MgCdAs$_2$O$_7$ in C2, #5; PBEsol; reciprocal of the direction-averaged inverse hole effective mass 2.277 m_0
GeSiO4 in F-43m, on the lattice of SnSiO4; PBE (remark: doubtful); reciprocal of the direction-averaged inverse hole effective mass 1.905 m_0
SnGeO3 in C2/m, -1.5% biaxial strain in the (001) plane; rev-vdW-DF2; reciprocal of the direction-averaged inverse hole effective mass 0.456 m_0; energy relative to the unstrained structure 3.131 meV per atom; avg. in-plane stress (+ = tension) -2.212 GPa
ordered Ge$_{0.25}$Si$_{0.75}$O$_2$ in P2/m, #10, -1% biaxial strain parallel to (001); LDA; reciprocal of the direction-averaged inverse hole effective mass 1.296 m_0
Ge$_5$SnO$_6$, two-dimensional crystal; PBE; reciprocal of the direction-averaged inverse hole effective mass 1.876 m_0
Cs2ClI in R-3m; LDA; reciprocal of the direction-averaged inverse hole effective mass 1.458 m_0; isotropic shear modulus μ (Hill approximation) 6.31 GPa; polycrystalline Young's modulus (Hill) 16.71 GPa; c$_{11}$ 24.33 GPa; c$_{12}$ 9.20 GPa
LiAgGa$_2$S$_4$ in I$\bar{4}$2m, #121; rSCAN (remark: doubtful); reciprocal of the direction-averaged inverse hole effective mass 0.881 m_0
Sc$_3$Ga$_2$AlN$_6$ in P3m1, #156, ε$_{biax}$ = +3% in the (0001) plane, all other strains zero; PBE (remark: doubtful); reciprocal of the direction-averaged inverse hole effective mass 3.040 m_0
Al6Sb5As in Pm, -1.5% uniaxial strain along [100]; r2SCAN; reciprocal of the direction-averaged inverse hole effective mass 0.215 m_0
ordered Ga$_{0.2}$Al$_{0.8}$As in Imm2, #44; PBE; reciprocal of the direction-averaged inverse hole effective mass 0.191 m_0
BaCaTi$_2$O$_6$ in P4/mmm, #123, fixed BaSrTi$_2$O$_6$ cell; PBEsol (remark: doubtful); reciprocal of the direction-averaged inverse hole effective mass 1.152 m_0
Ag2LiScCl6 in Fm-3m; r2SCAN; reciprocal of the direction-averaged inverse hole effective mass 1.369 m_0
SnF$_2$Br$_2$ in Cmmm, #65, -1.2% biaxial strain parallel to (010); LDA (remark: doubtful); reciprocal of the direction-averaged inverse hole effective mass 1.665 m_0
ordered MgSe$_{0.25}$Te$_{0.75}$ in P3m1, #156; RPBE; reciprocal of the direction-averaged inverse hole effective mass 0.535 m_0
GaBP$_2$ in P$\bar{4}$m2, #115; PW91; reciprocal of the direction-averaged inverse hole effective mass 0.245 m_0
zinc sulfide in P6$_3$mc, #186, +1.6% biaxial strain parallel to (11$\bar{2}$0); PBEsol; reciprocal of the direction-averaged inverse hole effective mass 0.511 m_0; energy relative to the unstrained structure 3.898 meV per atom; avg. in-plane stress (+ = tension) 2.243 GPa [experiment: unstrained ZnS (phase not stated): hole mass = 0.58 m_e (300 K, zincblende and wurtzite not distinguished)]